Simulation summary

compound  theory  Sn-Cl distance (reacting bond in the first reactant) [Å]  Sn-Cl Mayer bond order (reacting bond in the first reactant)  Hirshfeld charge on the Sn in the first reactant [e]  Si-N distance (reacting bond in the second reactant) [Å]  Si-N Mayer bond order (reacting bond in the second reactant)  Hirshfeld charge on the Si in the second reactant [e]
gas-phase ligand exchange SnCl2 + SiH3N(CH3)2 → Sn(N(CH3)2)Cl + SiH3Cl  ωB97X-D3(BJ)  2.35  1.01  0.49  1.72  1.11  0.34